Simulation summary

| formula | symmetry | case | theory | result |
|---|---|---|---|---|
| intermetallic Ir₂SnPb₇ | Cm, monoclinic | +0.5% isotropic strain within the (001) plane | r²SCAN | volume per atom 27 Å^3/atom |
| intermetallic CaIr₂Pb₇ | I4/mmm, tetragonal | - | GGA-PBEsol | bulk modulus 68 GPa |
| intermetallic Mn₃PtPdNi₇ | Pmmm, orthorhombic | - | SOGGA | density of states within about 0.4 eV of the Fermi energy 1.105 states/eV per atom; degree of spin polarisation around E_F 10.84 %; largest on-site spin moment 3.266 Bohr magnetons |
| LiAg2Cl3 | Cmmm | - | DD-RSH-CAM | strong-absorption onset (α = 10 μm⁻¹) 6.379 eV; reflectivity at 589 nm 8.764 %; refractive index at a wavelength of 589 nm 1.841; optical extinction coefficient at a wavelength of 589 nm 0.000; refractive index at a wavelength of 193 nm 2.486; optical extinction coefficient at a wavelength of 193 nm 0.187 |
| nickel gold selenide Ni₃AuSe | Pm-3m, cubic | - | WC | theoretical band gap 0.0 eV |
| manganese rhodium arsenide MnRhAs | P-62m, hexagonal | 120° spin configuration | AM05 | theoretical band gap 0.0 eV |
| ZnInAsTe | R3m, rhombohedral | - | HSE | theoretical band gap 1.0 eV |
| PtC₂O₄ | P2₁/c, monoclinic | - | rev-vdW-DF2 | volume per atom 13 Å^3/atom |